Simulation summary

[vdW-DF-cx] wurtzite CdS in P63mc, +1% biaxial strain in the (10-10) plane: lowest q = 0 optical phonon frequency ν_opt (minus sign if imaginary) = 32.76 cm-1
[PET-OMat-S (machine-learned potential)] Pd2Co3Si10 (palladium cobalt silicide) in R-3m, No. 166: lowest q = 0 optical phonon frequency ν_opt (minus sign if imaginary) = 44.38 cm-1